Simulation summary

According to SevenNet-l3i5 (machine-learned potential), magnesium metastannate (MgSnO3) (space group Cm, monoclinic) has a formation energy from the elements of -2.0 eV atom⁻¹.

According to DFT (PBE), Pb2MnSe2Te (space group P3m1, trigonal) (remark: doubtful: it includes the strain energy of another functional's geometry) has a formation energy from the elements of -0.4 eV atom⁻¹.

At the DFT (PBEsol) level, marcasite iron disulfide (space group Pnnm, orthorhombic) shows a formation energy from the elements of -0.7 eV atom⁻¹. As measured, FeS2 (Pnnm) has a formation enthalpy of -169.5 kJ/mol (marcasite, 298.15 K).

According to AM05, CoNiSi4 (space group P4/mmm) (remark: doubtful: it includes the strain energy of another functional's geometry) has a formation energy from the elements of -0.5 eV atom⁻¹.

At the MS2 level, Mg2STe (space group R3m, rhombohedral) (remark: doubtful: it includes the strain energy of another functional's geometry) shows a formation energy from the elements of -1.2 eV atom⁻¹.

At the rSCAN level, TaInSe2 (space group P-6m2, hexagonal) (remark: doubtful: it includes the strain energy of another functional's geometry) shows a formation energy from the elements of -0.8 eV atom⁻¹.

According to DFT-LDA, TaNbCN (space group P3m1, trigonal) (superlattice with 1/1 periodicity) (remark: doubtful: it includes the strain energy of another functional's geometry) has a formation energy from the elements of -1.0 eV atom⁻¹.

At the DFT (PBEsol) level, TaWN (space group P3m1) (3 + 3 superlattice) shows a formation energy from the elements of -0.7 eV atom⁻¹.

At the DFT (PBEsol) level, CuPt-ordered InGaSb2 shows a formation energy from the elements of -0.1 eV atom⁻¹.

At the PET-OMat-S (machine-learned potential) level, CoCuAl2 (space group P21) shows a formation energy from the elements of -0.4 eV atom⁻¹.

At the PBE+D3(BJ) level, WMoSe2S2 (space group P-6m2, hexagonal) (superlattice with 4/4 periodicity) shows a formation energy from the elements of -0.8 eV atom⁻¹.

According to rev-vdW-DF2, an atomically thin sheet of tungsten ditelluride (WTe2) has a formation energy from the elements of 0.0 eV atom⁻¹.